HSE06 predicts that LaPtGe2Sn [I4mm] (remark: without LO-TO splitting) has a highest-frequency Γ mode without LO–TO splitting of 223 cm⁻¹.

HSE06 gives elpasolite K2NaCuF6 (remark: without LO-TO splitting) a highest-frequency Γ mode without LO–TO splitting of 530 cm⁻¹.